We ran PBEsol on Ag2In2Se3S (Pm) (-1% [010] uniaxial strain) and found that its volume is 26.6 Å³/atom. When TiTaP (Pmmn) is calculated with MS-B86bl (remark: doubtful: it includes the strain energy of another functional's geometry), the formation energy is -0.77 eV/atom. When Fr2Na3Br4Cl (C2/m) is calculated with r2SCAN, the highest zone-centre vibration of the computed cell is 187.1 cm⁻¹ and the energy of mixing from Fr2Na3Br5 and Fr2Na3Cl5 in the C2/m structure is -2.245 meV/atom. When Pd2SiGe2 (Cm) is calculated with BLYP, the density of states within about 0.2 eV of the Fermi level is 0.386 states/eV per atom. We ran HSE06 on Cu2HgPbS4 (I-42m) ((001) plane strained biaxially by +2%) and found that its lowest optical phonon at the zone centre (negative if imaginary) is 46.67 cm⁻¹. When TaAuCo (P63/mmc) is calculated with optB88-vdW, the lowest optical phonon at the zone centre (negative if imaginary) is -60.29 cm⁻¹. When W5Ru3 (Pm) is calculated with MACE-MPA-0 (machine-learned potential), the bulk modulus is 269 GPa. We ran LDA on Ru2RhCo (P2/m) and found that its formation energy is 0.13 eV/atom. We ran r2SCAN+SOC on In3Ga2B2P7 (R3m) (remark: doubtful: the gap is so narrow that the bands may be crossed or inverted) and found that its calculated band gap is 0.05 eV. When WGe2 (I4/mmm) (+0.5% [110] uniaxial strain) is calculated with optB88-vdW, the volume is 15.9 Å³/atom. We ran PBEsol on CsZnSbBrCl5 (P1) and found that its elastic Debye temperature is 127.5 K. We ran PBEsol on MgGa2Te4 (I-4) and found that its hole mass (harmonic mean over directions) is 0.276 m_e, its shear modulus (Hill average) is 15.59 GPa, its Young's modulus (Hill average) is 39.62 GPa, its elastic constant C11 is 40.97 GPa and its elastic constant C12 is 17.23 GPa.